## Hf₄WC₅ (R3̄m), Ti substitutional on Hf (site 1 of 2), site fraction 1/12
DFT-r2SCAN results
remark: doubtful: it includes the strain energy of another functional's geometry
ΔE_sub: 0.3 eV

## PbSi₅Ge₆ (P3m1), Bi substitutional on Ge (site 2 of 6), site fraction 1/18
PET-OMat-S (machine-learned potential) results
ΔE_sub: 1.3 eV

## Al₃InN₄ (P4̄3m), Cd substitutional on In, site fraction 1/4
DFT (LDA) results
remark: doubtful: it includes the strain energy of another functional's geometry
ΔE_sub: 2.5 eV

## mitrofanovite Pt₃Te₄, P substitutional on Te (site 2 of 2), site fraction 1/16
MACE-MPA-0 (machine-learned potential) results
remark: doubtful: it includes the strain energy of another functional's geometry
ΔE_sub: 0.6 eV

## ZrMoS₄ (R3m), Ta substitutional on Zr, site fraction 1/4
r²SCAN+D3(BJ) results
ΔE_sub: 1.0 eV

## Al₃As₂Sb (P3m1), Sn substitutional on Sb, site fraction 1/4
RPBE results
remark: doubtful: it includes the strain energy of another functional's geometry
ΔE_sub: 1.1 eV

## MgZnSiGeO6 (R3), Sb substituting for Mg, 1 in 4
DFT (LDA) results
remark: doubtful: it includes the strain energy of another functional's geometry
ΔE_sub: 8.1 eV

## TiSn₂SSe₅ (Cm), Bi substitutional on Sn (next to 1 S and 5 Se), site fraction 1/6
PBE+D3(BJ) results
ΔE_sub: 0.5 eV

## Na3CaYSe4 (P-43m), Sr substituting for Y, 1 in 4
PET-OMat-S+D3(BJ) (machine-learned potential) results
ΔE_sub: 0.6 eV

## GeTiO₃, Al substitutional on Ge in a sheet, site fraction 1/6
DFT-PBEsol results
ΔE_sub: -2.1 eV

## In3AlP4 (P-42m), Pb substituting for Al, under -2.4% of biaxial strain in the (001) plane, 1 in 4
BLYP results
remark: doubtful: it includes the strain energy of another functional's geometry
ΔE_sub: 2.9 eV

## NaFeO2 (P41212), Mn substituting for Fe, 1 in 8
DFT-r2SCAN results
ΔE_sub: -0.2 eV

## Ti₂VCN₂ (P3̄m1), Bi substitutional on vanadium, site fraction 1/4
PET-OMat-S (machine-learned potential) results
ΔE_sub: 7.4 eV

## SiS2, Cl substituting for S in a sheet, 1 in 24
PET-MAD-S 1.6+D3(BJ) (machine-learned potential) results
ΔE_sub: 0.3 eV

## SnSi₃Ge₄ (Cm), B substitutional on Si (site 1 of 3), site fraction 1/12
DFT (LDA) results
remark: doubtful: it includes the strain energy of another functional's geometry
ΔE_sub: 0.7 eV

## cubic perovskite SrTiO₃, Ni substitutional on Ti, site fraction 1/8
DFT (LDA) results
ΔE_sub: 8.2 eV